DFT results

Si-terminated fluorite-type NiSi₂(111) with one C adatom per surface cell, slab cut with (Ni) as the second layer, 0.78 Å beneath the top one, surface area per cell 151 Å² | DFT-r2SCAN | mean Ni-C bond length at the interface with the substrate, added-atom bonds only 2.02 Å | mean Si-C bond length at the interface with the substrate, added-atom bonds only 1.96 Å